r2SCAN+rVV10//rev-vdW-DF2 run on decomposition of surface-bound H2 to 2 surface-bound hydrogen atoms on Rh(111) already carrying 11.9 F per nm², 1.01 nm² cell (remark: the same calculation in rev-vdW-DF2 missed its lab check on clean surfaces' barriers; the saddle has no imaginary mode on a rigid slab; the saddle is mainly another motion than the bond's breaking; the slab's lower magnetic state isn't used) finished: forward activation barrier from the adsorbed reactant = 0.70 eV, reverse activation energy relative to the separately adsorbed products = 0.14 eV, ETS − E(gas-phase reactant) = 0.26 eV, change in transition-state energy from the clean surface, with both energies relative to the gas = 0.91 eV
optB88-vdW//rev-vdW-DF2 run on reaction Ni(Me-amd)2* → Ni(Me-amd)* + Me-amd* on Al/Ni-terminated NiAl(110) precovered with 7.3 CH3 per nm², 1.64 nm² cell, Me-amd: N,N'-dimethylacetamidinate (remark: the same calculation in rev-vdW-DF2 missed its lab check on clean surfaces' barriers; the surface itself rearranges; a bond is so stretched that an adsorbate may be little more than its pieces; the layer rearranges into a higher form than its reference, and a lower one may exist) finished: forward activation barrier from the adsorbed reactant = 0.39 eV
RPBE//rev-vdW-DF2 run on elementary step CH3N(CH3)CH2CH2NCH* + * → CH3N(CH3)CH2CH2N* + CH* on Al-terminated Ni2Al3(10-11) finished: forward activation barrier from the adsorbed reactant = 1.24 eV
r2SCAN+rVV10//rev-vdW-DF2 run on Al(C2H5)3* → Al(C2H5)2* + C2H5* on Al-terminated Al3Ta(110) with 17.2 preadsorbed Al atoms/nm², 1.4 nm² cell (remark: the same calculation in rev-vdW-DF2 missed its lab check on clean surfaces' barriers; the surface itself rearranges) finished: forward activation barrier from the adsorbed reactant = 0.33 eV, ETS − E(gas-phase reactant) = -0.61 eV
optB88-vdW//rev-vdW-DF2 run on conversion of surface-bound HCOOH to surface-bound HCOO and one H adatom on Ru(10-15) with acac preadsorbed at an areal density of 1.8 nm⁻², 1.69 nm² cell, acac: acetylacetonate (remark: the same calculation in rev-vdW-DF2 missed its lab check on clean surfaces' barriers; the barrier may be far too high, as the path may not begin at the reactant's lowest pose) finished: forward activation barrier from the adsorbed reactant = 0.44 eV, reverse activation energy relative to the separately adsorbed products = 1.63 eV
optB88-vdW//rev-vdW-DF2 run on reaction Ni(CH2CHCH2)(Cp)* → Ni(CH2CHCH)(Cp)* + H* on Ni-terminated δ-Ni2Si(100) (axes b < a < c) (remark: the same calculation in rev-vdW-DF2 missed its lab check; an adsorbate's ring lies on the surface, and has nearly left its metal) finished: forward activation barrier from the adsorbed reactant = 0.53 eV
optB88-vdW//rev-vdW-DF2 run on NH2NH(a) → NH2(a) + NH(a) on the iridium (100) surface (remark: the same calculation in rev-vdW-DF2 missed its lab check) finished: forward activation barrier from the adsorbed reactant = 0.32 eV
rev-vdW-DF2 run on elementary step Si3H8* → SiH3SiHSiH3* + H* on the Si-terminated (10-12) surface of NbSi2 at a preadsorbed Si coverage of 13.7 nm⁻², 1.53 nm² cell (remark: this method missed its lab check on clean surfaces' barriers; the layer has a lower arrangement that the search missed) finished: forward activation barrier from the adsorbed reactant = 0.58 eV, reverse activation energy relative to the separately adsorbed products = 1.53 eV, ETS − E(gas-phase reactant) = -0.02 eV